DFT results

NH2/NH-terminated β-Si3N4(0001) (6.0 NH2/nm², 6.0 NH/nm²), etch step (*N)2(*NH)Si(OH) + HF(g) + H2O(g) → (*N)2(*NH)SiF + H2O(g) + H2O(g) (HF replacing OH, with H2O as the proton's relay), in-plane cell area of 1.50 nm² by HSE06-D3(BJ)//r2SCAN+rVV10 (remark: r2SCAN+rVV10 missed its lab check on barriers; a higher saddle may lie on the way) => Ea (from the adsorbed state) 1.81 eV, transition state energy ETS referenced to the free reactants 0.54 eV, backward activation energy Ea,b (adsorbed products as reference) 1.71 eV
clean strained Si(001)-(2×1), ε∥ = −1.5%, reaction Ge (second layer) + Si (top layer) → Ge (top layer) + Si (second layer) (direct exchange between the top two layers; the two bonded atoms swap places directly, with no adatom or vacancy to help), surface supercell of 2.29 nm² by HSE06-D3(BJ)//r2SCAN+rVV10 (remark: not checked against measurements; a bare dimer is flat rather than buckled in some state; its electronic state is in doubt) => ΔE‡ 1.58 eV, activation energy of the reverse reaction 1.77 eV